Relaxed structures from a DFT study of Zn2SnO4 (P4122) with Ti on 6.25% of the Zn sites (1.5×10²¹ cm⁻³); periodic array of neutral dopants, site beside 6 O, at the undoped r2SCAN lattice

They can include metastable forms, forms that only their symmetry keeps from distorting, and reference structures, such as a clean host or a free molecule. Many lattices were held, and may come from another functional.

A doped cell (Sn8TiZn15O32, net moment 1 μB), relaxed in r2SCAN on the undoped crystal's lattice:
{"group": "C2", "cell": {"a": 19.289, "b": 8.673, "c": 8.673, "beta": 116.72}, "sites": [["O", "4c", 0.0572, 0.9462, 0.944], ["O", "4c", 0.0579, 0.4455, 0.4474], ["O", "4c", 0.0585, 0.683, 0.6796], ["O", "4c", 0.0587, 0.1802, 0.1831], ["O", "4c", 0.0642, 0.9398, 0.431], ["O", "4c", 0.0654, 0.4351, 0.9328], ["O", "4c", 0.066, 0.2006, 0.6927], ["O", "4c", 0.067, 0.704, 0.2011], ["O", "4c", 0.1826, 0.4219, 0.8159], ["O", "4c", 0.1831, 0.1892, 0.0511], ["O", "4c", 0.1832, 0.9236, 0.3178], ["O", "4c", 0.1836, 0.691, 0.5519], ["O", "4c", 0.1897, 0.4446, 0.312], ["O", "4c", 0.1902, 0.9443, 0.8112], ["O", "4c", 0.1918, 0.6793, 0.0815], ["O", "4c", 0.192, 0.1782, 0.5817], ["Sn", "4c", 0.0625, 0.4479, 0.6958], ["Sn", "4c", 0.0637, 0.9461, 0.1917], ["Sn", "4c", 0.1876, 0.679, 0.321], ["Sn", "4c", 0.1881, 0.1788, 0.8219], ["Ti", "2b", 0, 0.0574, 0.5], ["Zn", "2a", 0, 0.5668, 0], ["Zn", "4c", 0.0624, 0.2021, 0.9521], ["Zn", "4c", 0.0632, 0.6957, 0.4481], ["Zn", "4c", 0.1252, 0.3127, 0.3794], ["Zn", "4c", 0.1255, 0.8115, 0.8791], ["Zn", "4c", 0.1874, 0.4252, 0.0742], ["Zn", "4c", 0.1904, 0.9243, 0.5765], ["Zn", "4c", 0.2496, 0.5592, 0.7502]]}

A doped cell (32 O, 8 Sn, 1 Ti and 15 Zn atoms, net moment 1 μB), relaxed in r2SCAN on the undoped crystal's lattice:
56
Lattice="6.133 6.133 0 -6.133 6.133 0 0 6.133 8.6148" pbc="T T T"
Ti -0.002 1.414 0
O 4.603 6.223 0.008
Zn -0.002 7.507 0.002
Sn -3.032 7.557 0.001
Sn 3.028 7.557 0.003
O -1.552 2.893 0.075
O -1.559 6.167 0.062
O -1.576 9.069 0.078
Zn 1.55 4.57 1.091
Zn 1.544 10.694 1.095
O -0.029 1.577 2.022
O -2.917 7.708 2.073
O -0.046 7.703 2.087
O 3.227 7.69 2.074
Sn -1.456 3.082 2.171
O -2.938 4.562 2.233
O -0.064 4.56 2.215
Zn -1.363 6.14 2.164
Sn -1.424 9.203 2.157
O -2.927 10.698 2.229
O -0.074 10.728 2.208
Zn -1.416 12.263 2.175
Zn -4.55 7.695 3.238
Zn 1.557 7.69 3.23
O -1.572 9.34 4.233
O 4.556 9.338 4.233
O -1.565 12.216 4.25
Zn 0.001 4.753 4.312
O -1.556 6.084 4.257
Sn -3.069 10.835 4.309
Zn -0.004 10.888 4.307
Sn 3.065 10.852 4.309
O 1.561 6.083 4.368
O -4.564 9.34 4.385
O 1.574 9.338 4.386
O 1.554 12.217 4.362
Zn -1.586 7.696 5.379
Zn -1.562 13.821 5.388
Zn 1.413 6.131 6.441
Sn 1.453 9.216 6.447
O -6.062 10.729 6.411
O -3.209 10.699 6.389
O 0.06 10.694 6.403
O 2.934 10.695 6.386
O 2.901 7.69 6.545
Zn 1.361 12.274 6.454
O 0.042 13.836 6.53
O 2.913 13.84 6.545
Sn 1.421 15.336 6.461
O 0.024 7.711 6.597
Zn -1.554 10.704 7.527
Zn 4.586 10.694 7.524
O 1.547 9.025 8.543
O 1.573 15.202 8.539
O 1.555 12.301 8.556
O -4.607 12.357 8.612
